Relaxed structures from a DFT study of a Ga vacancy near the interface of Al2O3 on Ga-terminated GaAs(001)

They can include metastable forms and reference structures, such as a clean host or a free molecule. Learned potentials proposed many of the starting structures, and made any amorphous part.

A periodic cell (Al56As48Ga55H2O95, net moment 1 μB), relaxed in HSE06:
256
Lattice="11.3358 0 0 0 11.3358 0 -0.0466 0.1965 31.2178" pbc="T T T"
Ga 8.668 8.681 0.12
Ga 8.163 2.73 0.237
O 1.745 4.084 0.211
Ga 2.562 8.817 0.215
Ga 5.801 5.475 0.293
Ga 0.124 11.248 0.3
Ga 5.256 0.454 0.48
Ga 2.841 2.891 0.974
As 9.792 4.287 1.383
As 1.231 7.152 1.467
As 7.042 7.258 1.466
As 4.071 10.049 1.711
As 9.867 10.05 1.724
As 1.3 1.334 1.921
As 6.941 1.466 1.867
As 4.351 4.44 1.941
Ga 8.416 5.732 2.921
Ga 11.174 2.955 3.012
Ga 2.658 5.833 3.036
Ga 5.569 8.584 3.007
Ga 11.247 8.523 3.058
Ga 8.406 0.029 3.194
Ga 5.657 2.958 3.339
Ga 2.734 11.335 3.312
As 9.783 1.552 4.526
As 1.276 4.349 4.463
As 9.788 7.121 4.461
As 4.105 7.219 4.481
As 6.942 9.953 4.539
As 4.145 1.507 4.628
As 7.077 4.432 4.59
As 1.251 9.921 4.607
Ga 11.198 5.739 5.928
Ga 5.516 5.787 5.932
Ga 8.366 8.525 5.938
Ga 5.551 0.062 6.006
Ga 11.174 0.09 5.958
Ga 2.666 2.939 5.966
Ga 8.399 2.936 6.006
Ga 2.703 8.56 6.005
As 1.25 1.508 7.394
As 6.947 1.515 7.404
As 9.8 4.348 7.41
As 4.095 4.361 7.373
As 1.257 7.145 7.397
As 6.916 7.173 7.401
As 4.096 10.004 7.409
As 9.745 9.99 7.37
Ga 2.659 0.078 8.825
Ga 8.328 0.064 8.822
Ga 5.485 2.918 8.815
Ga 11.171 2.918 8.843
Ga 2.673 5.749 8.834
Ga 8.334 5.737 8.814
Ga 5.487 8.586 8.838
Ga 11.168 8.587 8.815
As 4.06 1.497 10.25
As 9.751 1.468 10.243
As 6.899 4.335 10.243
As 9.72 7.182 10.236
As 1.243 4.346 10.255
As 4.044 7.202 10.274
As 1.251 9.99 10.265
As 6.864 10.026 10.256
Ga 8.284 2.855 11.642
Ga 8.267 8.589 11.648
Ga 2.618 2.892 11.669
Ga 5.476 5.78 11.657
Ga 11.173 5.805 11.666
Ga 5.414 11.395 11.727
Ga 11.166 11.402 11.692
Ga 2.627 8.593 11.775
As 9.761 4.288 12.967
As 4.006 4.372 13.018
As 1.234 1.473 13.148
As 6.849 1.468 13.11
As 6.808 7.258 13.11
As 9.709 9.968 13.059
As 1.178 7.204 13.214
As 3.985 10.036 13.263
Ga 8.307 5.718 14.245
Ga 5.356 2.931 14.414
Ga 11.101 2.908 14.493
Ga 8.329 11.381 14.491
Ga 2.655 5.733 14.55
Ga 5.367 8.6 14.723
Ga 11.046 8.658 14.669
Ga 2.575 0.139 14.793
As 6.837 4.422 15.621
As 9.688 6.948 15.838
As 9.811 1.377 15.885
As 1.288 4.215 15.94
As 4.065 1.647 16.056
As 3.812 7.213 16.101
As 7.012 9.949 16.071
As 0.39 10.66 16.142
Ga 8.167 2.873 16.869
Ga 5.531 5.828 17.115
Ga 5.793 0.394 17.232
Ga 0.084 5.859 17.24
Ga 8.117 8.026 17.304
Ga 2.39 2.711 17.652
O 0.842 7.562 17.85
O 6.931 1.796 17.916
O 6.662 7.107 17.998
O 0.185 10.254 17.958
H 5.026 4.742 18.178
O 1.534 1.274 18.3
O 8.712 3.682 18.427
Ga 2.595 8.029 18.459
Al 11.059 8.681 18.625
O 4.836 11.184 18.729
O 9.385 8.097 18.786
O 4.42 8.275 18.807
O 11.293 5.018 18.882
O 2.84 3.968 19.007
O 2.402 9.826 19.287
Al 1.279 11.289 19.38
Al 7.578 2.449 19.489
Al 10.054 3.852 19.64
Al 5.931 7.587 19.622
Al 4.17 9.754 19.829
Al 5.264 0.822 20.099
O 6.457 3.786 20.11
Al 4.447 4.091 20.056
Al 1.427 4.695 20.057
O 2.109 6.821 20.096
O 6.972 0.77 20.319
O 9.177 2.321 20.284
O 5.059 6.039 20.337
O 0.373 3.189 20.413
O 7.453 6.913 20.422
O -0.003 8.609 20.413
Al 8.968 7.729 20.543
O 6.147 9.308 20.459
O 10.921 11.25 20.493
O 4.378 2.261 20.663
O 9.138 4.931 20.829
Al 7.309 5.2 20.824
O 1.914 0.789 21.031
Al 3.6 6.698 21.112
O 8.808 9.398 21.06
Al 9.828 1.1 21.242
Al 7.402 10.524 21.19
O 4.377 11.041 21.198
O 3.103 4.759 21.257
Al 0.729 7.196 21.268
O 3.924 8.459 21.254
O 0.445 5.456 21.476
Al 10.485 9.834 21.473
Al 0.986 2.145 21.636
Al 3.449 1.184 21.818
O 9.977 7.194 22.009
O 8.67 0.247 22.174
Al 10.131 5.319 22.296
Al 5.133 9.288 22.292
O 6.874 5.215 22.546
O 10.858 1.733 22.563
O 2.251 2.74 22.765
O 6.573 10.347 22.837
O 1.182 7.748 22.898
Al 3.072 4.485 23.013
O 3.644 6.564 22.951
O 6.142 7.877 23.05
O 10.878 9.738 23.195
O 6.78 2.12 23.256
O 9.154 3.853 23.263
Al 5.5 6.183 23.339
O 4.074 0.883 23.457
Al 7.364 3.798 23.504
O 4.715 4.38 23.605
O 3.859 9.434 23.645
Al 7.761 0.339 23.72
Al 10.777 7.642 23.726
Al 2.749 7.97 23.764
Al 9.937 2.421 23.922
O 10.777 5.838 23.931
Al 7.245 8.844 24.106
O 1.583 0.702 24.259
Al 5.44 1.632 24.266
Al 0.46 10.683 24.402
Al 3.171 10.924 24.449
O 2.097 4.435 24.51
O 8.359 10.181 24.528
Al 1.623 2.573 24.577
O 8.832 7.797 24.671
O 8.855 1.389 24.801
O 11.24 3.079 24.881
O 1.844 9.695 24.941
O 6.912 4.223 25.137
O 5.396 6.285 25.086
O 6.516 0.487 25.189
Al 10.925 4.8 25.315
Al 5.1 4.46 25.408
O 2.373 7.194 25.417
O 4.779 2.654 25.516
O 11.107 8.199 25.463
Al 9.576 9.366 25.474
O 6.21 8.96 25.633
O 10.704 10.764 25.778
O 4.067 11.413 25.934
Al 2.296 5.469 25.96
Al 1.403 8.488 26.169
O 2.097 2.312 26.346
O 9.456 5.143 26.259
Al 7.868 1.142 26.382
Al 5.924 7.34 26.351
Al 5.718 10.529 26.364
Al 9.014 7.091 26.465
Al 3.776 1.75 26.589
O 3.798 4.878 26.598
Al 7.681 4.568 26.707
O 0.673 5.225 26.665
O 7.406 6.51 26.839
O 7.973 2.769 27.001
O 8.959 8.91 27.062
Al 10.595 11.08 27.51
O 4.651 7.246 27.565
O 6.734 11.5 27.598
Al 0.909 2.3 27.731
O 6.072 4.532 27.736
O 2.131 9.038 27.698
O 9.136 0.682 27.755
O 4.88 9.841 27.835
O 10.718 3.167 27.941
O 10.031 6.918 27.935
O 0.743 0.559 27.987
Al 10.472 5.173 28.024
O 4.389 1.688 28.216
Al 4.525 5.541 28.22
Al 9.059 2.647 28.388
Al 3.775 8.55 28.363
O 11.057 9.701 28.483
O 8.638 4.52 28.655
Al 9.714 8.54 28.73
Al 4.864 11.32 28.753
Al 1.463 10.355 28.893
O 1.89 2.833 29.089
O 3.045 5.376 29.061
Al 6.965 4.856 29.235
Al 7.722 11.455 29.197
O 3.057 11.289 29.258
Al 3.158 1.712 29.514
O 0.118 5.331 29.545
O 5.688 6.008 29.696
O 8.452 9.841 29.68
O 8.324 1.847 29.84
Al 1.737 4.571 29.757
O 3.485 8.488 30.031
O 6.032 11.452 30.074
H 10.77 0.955 30.378
O 9.788 7.706 30.425
O 1.192 10.165 30.68
O 6.929 4.22 30.868
O 3.922 1.95 31.055
Ga 10.862 6.234 31.108

A periodic cell (Al56As48Ga55H2O95, charge -1), relaxed in HSE06:
256
Lattice="11.3358 0 0 0 11.3358 0 -0.0466 0.1965 31.2178" pbc="T T T"
Ga 8.669 8.695 0.133
Ga 8.164 2.744 0.243
O 1.722 4.073 0.241
Ga 2.567 8.828 0.218
Ga 5.808 5.485 0.304
Ga 0.13 11.254 0.312
Ga 5.263 0.465 0.488
Ga 2.846 2.896 0.988
As 9.804 4.294 1.383
As 1.247 7.156 1.468
As 7.058 7.261 1.476
As 4.087 10.051 1.712
As 9.882 10.052 1.734
As 1.317 1.328 1.933
As 6.956 1.468 1.872
As 4.363 4.441 1.946
Ga 8.439 5.734 2.925
Ga 11.192 2.959 3.008
Ga 2.676 5.836 3.036
Ga 5.591 8.59 3.007
Ga 11.272 8.523 3.061
Ga 8.427 0.035 3.198
Ga 5.677 2.961 3.34
Ga 2.76 11.334 3.318
As 9.812 1.552 4.524
As 1.304 4.344 4.458
As 9.822 7.117 4.46
As 4.137 7.215 4.473
As 6.972 9.95 4.538
As 4.177 1.502 4.628
As 7.107 4.429 4.586
As 1.286 9.91 4.606
Ga 11.21 0.082 5.948
Ga 11.235 5.733 5.927
Ga 5.552 5.788 5.926
Ga 8.408 8.525 5.934
Ga 5.59 0.06 6.006
Ga 2.699 2.934 5.962
Ga 8.432 2.935 6.005
Ga 2.75 8.554 6.002
As 1.294 1.486 7.376
As 6.992 1.508 7.398
As 9.844 4.336 7.403
As 4.141 4.354 7.357
As 1.308 7.136 7.384
As 6.965 7.166 7.386
As 4.151 9.987 7.404
As 9.791 9.986 7.363
Ga 2.711 0.059 8.812
Ga 8.38 0.062 8.823
Ga 5.532 2.914 8.806
Ga 11.212 2.884 8.825
Ga 2.724 5.738 8.82
Ga 8.383 5.734 8.805
Ga 5.566 8.586 8.838
Ga 11.23 8.583 8.801
As 4.119 1.472 10.22
As 9.803 1.452 10.248
As 1.305 4.299 10.207
As 6.962 4.319 10.226
As 4.119 7.188 10.242
As 9.791 7.174 10.205
As 1.305 9.983 10.257
As 6.946 10.018 10.267
Ga 2.659 2.839 11.639
Ga 11.217 5.733 11.597
Ga 5.548 5.771 11.636
Ga 5.493 0.075 11.723
Ga 8.336 2.846 11.657
Ga 2.719 8.583 11.735
Ga 8.404 8.606 11.655
Ga 11.226 11.389 11.713
As 4.094 4.291 12.942
As 9.821 4.275 12.965
As 6.936 7.242 13.043
As 6.934 1.45 13.136
As 1.268 7.11 13.076
As 9.814 9.973 13.128
As 1.247 1.506 13.153
As 4.04 10.065 13.226
Ga 8.391 5.709 14.265
Ga 5.432 2.933 14.436
Ga 2.676 5.593 14.411
Ga 8.47 0.112 14.596
Ga 11.063 2.869 14.576
Ga 11.238 8.539 14.56
Ga 5.567 8.67 14.572
Ga 2.596 0.185 14.754
As 6.952 4.383 15.646
As 4.143 7.019 15.703
As 9.775 6.982 15.808
As 1.304 4.238 15.942
As 4.067 1.67 16.048
As 9.955 1.319 16.079
As 7.081 9.987 16.07
As 1.347 9.781 16.181
Ga 8.219 2.761 16.874
Ga 5.718 5.853 17.115
Ga 5.722 0.347 17.245
Ga 0.115 5.899 17.257
Ga 8.3 8.129 17.334
Ga 2.839 8.127 17.377
O 0.119 10.014 17.478
Ga 2.348 2.717 17.65
O 6.875 1.749 17.91
O 6.679 7.322 17.91
O 1.095 7.411 17.921
H 4.983 4.981 18.192
O 1.444 1.321 18.299
O 8.572 3.676 18.445
O 9.621 8.144 18.74
O 4.171 8.341 18.679
Al 0.103 8.701 18.679
O 4.659 11.081 18.669
O 11.154 5.04 18.876
O 2.791 3.872 19.107
O 1.957 9.968 19.425
Al 7.451 2.446 19.491
Al 1.189 0.2 19.556
Al 5.979 7.748 19.565
Al 9.893 3.875 19.665
Al 3.645 9.622 19.807
Al 1.254 4.736 20.011
Al 5.195 0.541 20.087
Al 4.376 3.754 20.118
O 6.279 3.782 20.101
O 6.891 0.681 20.309
O 9.05 2.311 20.3
O 0.271 3.157 20.346
O 1.995 6.448 20.337
O 7.572 7.005 20.273
O 5.263 6.3 20.386
Al 9.11 7.758 20.465
O -0.002 8.5 20.503
O 6.139 9.309 20.512
O 10.868 11.278 20.467
O 4.352 2.025 20.642
O 8.968 4.919 20.848
Al 7.062 5.366 20.76
Al 3.629 6.591 21.042
O 8.853 9.412 21.049
O 1.815 0.915 21.129
O 3.759 8.401 21.206
Al 7.415 10.489 21.213
O 4.188 10.88 21.197
Al 9.773 1.125 21.251
O 3.509 4.668 21.35
Al 0.667 7.037 21.396
Al 10.536 9.824 21.46
O 0.29 5.28 21.591
Al 0.917 2.309 21.702
Al 3.401 1.088 21.832
O 9.947 7.157 22.044
O 8.616 0.27 22.187
Al 5.037 9.283 22.186
Al 9.958 5.282 22.333
O 6.791 5.268 22.532
O 10.787 1.797 22.572
O 2.194 2.848 22.812
O 6.513 10.351 22.84
O 3.606 6.524 22.961
O 1.103 7.682 22.995
Al 3.124 4.515 23.065
O 6.05 7.904 23.052
O 10.887 9.819 23.184
O 6.721 2.142 23.264
O 9.055 3.863 23.29
Al 5.451 6.209 23.369
O 4.046 0.879 23.461
Al 7.261 3.84 23.486
O 3.767 9.426 23.607
Al 7.707 0.369 23.721
O 4.734 4.364 23.725
Al 2.712 7.927 23.744
Al 10.691 7.597 23.773
Al 9.873 2.458 23.946
O 10.665 5.817 23.983
Al 7.149 8.906 24.069
O 1.562 0.752 24.265
Al 5.391 1.667 24.284
Al 0.43 10.738 24.412
O 8.306 10.202 24.524
Al 3.13 10.917 24.461
Al 1.595 2.625 24.598
O 2.093 4.479 24.559
O 8.816 7.822 24.674
O 8.807 1.407 24.82
O 11.199 3.097 24.903
O 1.794 9.761 25.005
O 5.375 6.311 25.125
O 6.473 0.512 25.2
O 6.91 4.248 25.158
Al 10.915 4.811 25.354
O 2.363 7.227 25.446
Al 5.107 4.479 25.494
O 11.066 8.211 25.495
Al 9.531 9.396 25.465
O 4.771 2.659 25.578
O 6.171 8.989 25.64
O 10.655 10.798 25.78
O 4.032 11.421 25.942
Al 2.288 5.506 25.993
Al 1.372 8.515 26.178
O 9.452 5.154 26.313
Al 7.832 1.171 26.39
O 2.071 2.334 26.369
Al 5.918 7.371 26.371
Al 5.687 10.556 26.367
Al 9.014 7.125 26.472
Al 3.741 1.75 26.609
Al 7.684 4.595 26.712
O 3.778 4.907 26.659
O 0.663 5.249 26.704
O 7.405 6.54 26.854
O 7.957 2.793 27.028
O 8.938 8.942 27.072
Al 10.568 11.095 27.511
O 6.707 0.187 27.609
O 4.65 7.27 27.596
O 6.066 4.56 27.742
O 2.108 9.045 27.723
O 9.108 0.695 27.776
Al 0.893 2.314 27.752
O 4.861 9.864 27.844
O 0.721 0.572 27.997
O 10.707 3.18 27.967
Al 10.462 5.2 28.044
O 10.015 6.946 27.957
O 4.369 1.698 28.233
Al 4.518 5.572 28.256
Al 9.049 2.666 28.406
Al 3.76 8.575 28.372
O 11.036 9.725 28.495
O 8.638 4.534 28.695
Al 9.696 8.564 28.737
Al 4.858 11.339 28.763
Al 1.442 10.37 28.897
O 1.876 2.843 29.113
O 3.069 5.378 29.146
Al 6.964 4.869 29.244
Al 7.719 11.471 29.196
O 3.041 11.299 29.274
Al 3.144 1.72 29.532
O 0.121 5.353 29.561
O 5.706 6.034 29.712
O 8.441 9.853 29.694
Al 1.732 4.577 29.789
O 8.321 1.859 29.858
O 3.5 8.496 30.045
O 6.029 11.465 30.082
H 10.775 0.971 30.4
O 9.79 7.726 30.44
O 1.186 10.164 30.687
O 6.916 4.22 30.876
O 3.923 1.956 31.067
Ga 10.862 6.256 31.116

A periodic cell (Al56As48Ga55H2O95, charge -1), relaxed in HSE06:
256
Lattice="11.3358 0 0 0 11.3358 0 -0.0466 0.1965 31.2178" pbc="T T T"
Ga 8.67 8.695 0.138
Ga 8.165 2.738 0.243
O 1.743 4.087 0.234
Ga 2.56 8.825 0.212
Ga 5.807 5.486 0.318
Ga 0.129 11.254 0.315
Ga 5.262 0.46 0.478
Ga 2.856 2.897 0.978
As 9.811 4.285 1.384
As 1.253 7.148 1.467
As 7.07 7.256 1.482
As 4.094 10.042 1.702
As 9.891 10.045 1.738
As 1.332 1.326 1.926
As 6.961 1.453 1.866
As 4.371 4.431 1.955
Ga 8.454 5.726 2.93
Ga 11.207 2.953 3.008
Ga 2.687 5.831 3.04
Ga 5.603 8.587 3.008
Ga 11.287 8.517 3.063
Ga 8.438 0.028 3.2
Ga 5.694 2.949 3.341
Ga 2.775 11.33 3.312
As 9.833 1.542 4.521
As 1.322 4.334 4.46
As 9.842 7.106 4.462
As 4.157 7.205 4.471
As 6.99 9.939 4.539
As 4.197 1.489 4.628
As 7.128 4.415 4.585
As 1.308 9.903 4.603
Ga 11.235 0.073 5.947
Ga 11.261 5.725 5.931
Ga 5.577 5.778 5.925
Ga 8.431 8.515 5.936
Ga 5.614 0.051 6.009
Ga 2.724 2.925 5.963
Ga 8.46 2.926 6.005
Ga 2.776 8.547 5.998
As 1.324 1.474 7.376
As 7.025 1.495 7.397
As 4.174 4.34 7.356
As 9.874 4.323 7.404
As 1.344 7.125 7.383
As 6.994 7.149 7.387
As 4.181 9.973 7.404
As 9.822 9.973 7.361
Ga 5.57 2.901 8.807
Ga 11.249 2.876 8.827
Ga 2.767 5.73 8.821
Ga 8.416 5.719 8.808
Ga 5.6 8.572 8.839
Ga 11.269 8.573 8.798
Ga 2.744 11.38 8.812
Ga 8.419 11.388 8.823
As 4.165 1.448 10.215
As 1.353 4.287 10.203
As 7.001 4.301 10.231
As 9.839 7.154 10.196
As 9.845 1.44 10.25
As 4.161 7.175 10.251
As 1.341 9.973 10.26
As 6.993 9.998 10.261
Ga 2.712 2.821 11.626
Ga 11.268 5.722 11.597
Ga 5.599 5.76 11.645
Ga 8.462 8.591 11.644
Ga 8.381 2.829 11.665
Ga 2.755 8.571 11.74
Ga 5.542 11.384 11.72
Ga 11.272 11.384 11.723
As 4.14 4.27 12.933
As 9.883 4.255 12.961
As 7.02 7.22 13.039
As 6.988 1.411 13.135
As 1.3 7.11 13.087
As 9.861 9.958 13.129
As 1.308 1.499 13.153
As 4.092 10.04 13.228
Ga 8.509 5.722 14.281
Ga 5.499 2.911 14.413
Ga 2.687 5.553 14.391
Ga 5.644 8.645 14.55
Ga 11.122 2.857 14.581
Ga 11.268 8.54 14.591
Ga 8.508 11.397 14.62
Ga 2.678 0.197 14.752
As 7.069 4.331 15.596
As 4.271 6.909 15.619
As 9.826 7.012 15.873
As 4.126 1.698 16.047
As 1.307 4.271 15.96
As 10.037 1.268 16.068
As 7.105 9.931 16.107
As 1.448 9.784 16.166
Ga 8.328 2.736 16.858
Ga 5.768 5.689 17.082
Ga 5.788 0.36 17.22
Ga 3.026 8.086 17.226
Ga 0.191 5.98 17.348
Ga 8.236 8.006 17.423
Ga 2.405 2.79 17.644
O 0.328 10.006 17.568
O 6.959 1.75 17.887
O 1.325 7.439 17.919
O 6.62 7.14 17.958
H 5.018 4.712 18.055
O 1.547 1.37 18.329
O 8.688 3.664 18.427
O 4.256 8.386 18.611
O 4.704 11.164 18.674
O 9.369 7.907 18.838
O 11.256 5.069 18.934
Al 0.785 8.857 18.862
O 2.836 4.007 19.023
Al 7.527 2.457 19.463
Al 5.814 7.616 19.549
O 2.089 10.012 19.462
Al 1.234 0.261 19.575
Al 10.005 3.879 19.656
Al 3.877 9.729 19.74
Al 5.194 0.742 20.059
O 6.378 3.798 20.088
Al 4.387 4.078 20.083
Al 1.38 4.76 20.111
O 4.91 6.068 20.217
O 6.899 0.727 20.289
O 9.099 2.339 20.32
O 1.873 6.594 20.333
O 0.326 3.17 20.372
O 7.317 6.922 20.444
O 6.084 9.291 20.447
Al 8.886 7.698 20.488
O 0.064 8.582 20.482
O 10.887 11.29 20.473
O 4.351 2.209 20.646
Al 7.228 5.213 20.814
O 9.038 4.93 20.85
Al 3.463 6.678 21.057
O 3.824 8.438 21.123
O 8.783 9.383 21.058
O 1.835 0.937 21.152
Al 7.363 10.494 21.161
O 4.248 10.996 21.157
Al 9.775 1.118 21.26
O 3.116 4.669 21.316
Al 0.536 7.063 21.406
Al 10.479 9.804 21.413
Al 0.911 2.308 21.737
O 0.316 5.272 21.673
Al 3.434 1.183 21.808
O 9.944 7.164 21.993
O 8.594 0.263 22.164
Al 5.034 9.291 22.176
Al 9.992 5.27 22.365
O 6.753 5.213 22.535
O 10.777 1.785 22.592
O 6.496 10.342 22.812
O 2.151 2.83 22.886
O 3.547 6.585 22.931
O 1.046 7.691 23.007
O 6.028 7.893 23.028
Al 2.971 4.538 23.067
O 10.82 9.791 23.167
O 6.69 2.129 23.257
O 9.039 3.855 23.29
Al 5.394 6.207 23.334
O 4.014 0.887 23.446
Al 7.252 3.81 23.503
O 3.736 9.44 23.56
Al 7.683 0.36 23.698
O 4.619 4.41 23.653
Al 10.65 7.634 23.777
Al 2.642 7.97 23.773
Al 9.854 2.448 23.956
O 10.607 5.846 24.006
Al 7.131 8.895 24.05
O 1.52 0.725 24.293
Al 5.359 1.645 24.276
Al 0.389 10.706 24.387
Al 3.093 10.925 24.425
O 8.267 10.206 24.526
Al 1.548 2.608 24.631
O 1.997 4.507 24.589
O 8.783 7.831 24.652
O 8.773 1.401 24.809
O 11.158 3.095 24.928
O 1.768 9.708 24.946
O 5.329 6.307 25.089
O 6.441 0.506 25.191
O 6.837 4.228 25.151
Al 5.028 4.482 25.421
Al 10.894 4.821 25.364
O 4.702 2.666 25.526
O 2.328 7.227 25.467
O 11.022 8.213 25.51
Al 9.487 9.399 25.472
O 6.134 8.98 25.612
O 10.633 10.787 25.772
O 3.998 11.414 25.916
Al 2.248 5.513 26.028
Al 1.329 8.515 26.185
O 9.412 5.145 26.309
Al 5.88 7.361 26.339
Al 5.658 10.546 26.348
Al 7.806 1.161 26.383
O 2.04 2.332 26.383
Al 8.982 7.113 26.467
Al 3.713 1.743 26.591
O 3.758 4.903 26.641
Al 7.629 4.587 26.703
O 0.62 5.26 26.733
O 7.365 6.527 26.815
O 7.931 2.788 27.017
O 8.895 8.929 27.07
Al 10.548 11.091 27.504
O 6.684 0.176 27.596
O 4.632 7.262 27.583
O 2.087 9.056 27.71
O 9.084 0.685 27.764
Al 0.867 2.309 27.769
O 6.051 4.551 27.768
O 4.834 9.86 27.825
O 0.697 0.567 28.001
O 10.682 3.172 27.975
O 9.969 6.937 27.961
Al 10.427 5.194 28.056
O 4.354 1.693 28.209
Al 4.509 5.564 28.25
Al 9.021 2.666 28.401
Al 3.738 8.568 28.356
O 11.015 9.713 28.48
O 8.621 4.527 28.705
Al 9.668 8.56 28.736
Al 4.844 11.334 28.748
Al 1.425 10.369 28.896
O 1.863 2.841 29.117
O 3.033 5.39 29.101
Al 7.702 11.463 29.188
Al 6.949 4.864 29.261
O 3.027 11.302 29.265
Al 3.139 1.721 29.522
O 0.1 5.348 29.566
O 5.683 6.026 29.725
O 8.428 9.848 29.692
O 8.302 1.852 29.85
Al 1.718 4.583 29.781
O 3.479 8.496 30.028
O 6.015 11.458 30.067
H 10.766 0.973 30.407
O 9.785 7.727 30.441
O 1.174 10.159 30.682
O 6.916 4.221 30.893
O 3.93 1.959 31.051
Ga 10.855 6.257 31.122
